compound, system, functional, remark, principal ¹⁷O hyperfine value (smallest in size) [MHz], principal ¹⁷O hyperfine value (middle in size) [MHz], principal ¹⁷O hyperfine value (largest in size) [MHz], core-polarization part of the isotropic ¹⁷O hyperfine coupling [MHz]
m-HfO2, "defect pair of In at the Hf position and In at the Hf position, charge -1, spin 1/2, about C1 symmetry, nucleus: O with 2 Hf at 2.01 to 2.13 Å and 1 In at 2.11 Å, 2.78 Å from the atom with the most spin", DFT-HSE06, this charge is never the stable one, -2.08, -2.34, -24.6, 6.06